WC run on Na2AuSn [F-43m] finished: density of states within about 0.4 eV of the Fermi level = 0.332 states/eV per atom
DFT (PBE) run on Si8C7Ge [Pm] finished: density of states within about 0.4 eV of the Fermi level = 0.083 states/eV per atom
DFT (PBEsol) run on ThFe4Al8 [C2/m], neutral Al vacancy (10-fold site), 26-atom cell (remark: doubtful: it relaxed to a cell whose proportions differ from the given one's by over 8%) finished: density of states within about 0.4 eV of the Fermi level = 0.679 states/eV per atom, spin polarisation near the Fermi level = -27.73 %, net spin moment of the cell = 11.13 μB, largest spin moment on one atom = 1.616 μB
DFT (PBEsol) run on Ba3TaTi2O9 [Cmmm], neutral titanium vacancy (V_Ti), 30-atom supercell finished: density of states within about 0.4 eV of the Fermi level = 0.359 states/eV per atom
DFT (PBE) run on TiZnGa2 [P4/mmm], neutral Ti vacancy, 32-atom cell finished: density of states within about 0.4 eV of the Fermi level = 0.372 states/eV per atom
r2SCAN meta-GGA run on GdY5 [Pm] finished: density of states within about 0.4 eV of the Fermi level = 0.961 states/eV per atom, spin polarisation near the Fermi level = 0.96 %, largest spin moment on one atom = 7.664 μB
DFT (PBEsol) run on SnGe7C4 [P3m1], P substituting for C (site 3 of 4), 8.33% P finished: density of states within about 0.4 eV of the Fermi level = 0.158 states/eV per atom
r2SCAN meta-GGA run on ordered W0.5Mo0.5Te2 [Pm] finished: density of states within about 0.4 eV of the Fermi level = 0.268 states/eV per atom
rev-vdW-DF2 run on ZrPtSe3Te [P3m1], neutral Se vacancy (site 2 of 3), 24-atom cell finished: density of states within about 0.4 eV of the Fermi level = 0.305 states/eV per atom
r2SCAN meta-GGA run on PtSeTe [Cm], bismuth incorporated on the tellurium sublattice (Bi_Te) (site 1 of 3), on 1 of 9 sublattice sites finished: density of states within about 0.4 eV of the Fermi level = 0.301 states/eV per atom
SCAN run on CuAl3 [C2/m], boron incorporated on the aluminum sublattice (B_Al) (next to 9 Al and 3 Cu), on 1 of 27 sublattice sites finished: density of states within about 0.4 eV of the Fermi level = 0.350 states/eV per atom
revPBE run on Hf3TaTeSe7, sheet (remark: doubtful) finished: density of states within about 0.4 eV of the Fermi level = 0.319 states/eV per atom